Calculated properties

BiSn₅Mg₆ in Immm was studied in r²SCAN, where its hyperbolic window width equals 0.00 eV and its interband ε2 averaged over 800–2500 nm equals 19.
Al₃Cu₂Hf₃ in Cmcm was studied in r²SCAN, where its hyperbolic window width equals 0.00 eV and its interband ε2 averaged over 800–2500 nm equals 37.